TcP3 [Pnma] by r2SCAN meta-GGA -> total magnetic moment per atom 0.0 μ_B/atom